Computed values

At the PET-OMat-S (machine-learned potential) level, Mo2WSi3C6 (P3m1) shows a lowest optical-branch frequency at the BZ center (negative for an imaginary mode) of 49.66 cm⁻¹. According to r2SCAN+D3(BJ), C₄H₁₀Br₂CuN₁₀ (P1̄, No. 2) has a lowest optical-branch frequency at the BZ center (negative for an imaginary mode) of 58.09 cm⁻¹. At the SevenNet-0 (machine-learned potential) level, Ca₃SeTe₂ (P3̄m1, No. 164) shows a lowest optical-branch frequency at the BZ center (negative for an imaginary mode) of 60.34 cm⁻¹. At the EAM (force field) level, Ni₃CuAl₃ (R3m, No. 160) (remark: doubtful: it relaxed to a cell whose proportions differ from the given one's by over 8%) shows a lowest optical-branch frequency at the BZ center (negative for an imaginary mode) of 41.66 cm⁻¹. According to PET-MAD-S 1.6 (machine-learned potential), K₂CdSiSe₄ (I4̄2m, No. 121) has a lowest optical-branch frequency at the BZ center (negative for an imaginary mode) of 42.62 cm⁻¹. At the PET-OMat-S (machine-learned potential) level, NiLi₈ (I4/mmm, No. 139) shows a lowest optical-branch frequency at the BZ center (negative for an imaginary mode) of 111.4 cm⁻¹. According to GGA-PBEsol, AlNbO₄ (P2₁2₁2, No. 18) ((100)-plane biaxial strain: -1%) has a lowest optical-branch frequency at the BZ center (negative for an imaginary mode) of 132.7 cm⁻¹, an average ε∞ of 5.529 and a mean long-wavelength refractive index of 2.351. According to MACE-MPA-0 (machine-learned potential), a sheet of AlSe (-1% biaxial strain in its plane) has a lowest optical-branch frequency at the BZ center (negative for an imaginary mode) of 61.39 cm⁻¹.